## Si0.5Ge0.5(100)-(2×1), with one H on each dimer atom versus amorphous SiO2 with 4.1 OH per nm², initial uptake of PCl3 with no inhibitor, precursor at 10 Pa
transition-state theory on optB88-vdW//r2SCAN+rVV10 (no better than guessing on published processes) results
remark: r2SCAN+rVV10 missed its lab check on sticking probabilities; first steps on ideal surfaces, not a film's selectivity; one patch of a glass that a learned potential made; the limits are for a further step that takes 1 s or no time; the slab has a lower form; this approach missed its lab check on selectivity; uptake on H-terminated SiGe may be too low
lower limit of log10 of the uptake-rate selectivity for H-terminated SiGe over SiO$_2$ at 400 °C: -2.7
lower limit of log10 of the uptake-rate selectivity for H-terminated SiGe over SiO$_2$ at 500 °C: -2.8
lower limit of log10 of the uptake-rate selectivity for H-terminated SiGe over SiO$_2$ at 600 °C: -3.9
upper limit of log10(uptake rate on H-terminated SiGe / uptake rate on SiO$_2$) at 400 °C: -0.4
upper limit of log10(uptake rate on H-terminated SiGe / uptake rate on SiO$_2$) at 500 °C: -0.4
upper limit of log10(uptake rate on H-terminated SiGe / uptake rate on SiO$_2$) at 600 °C: -0.3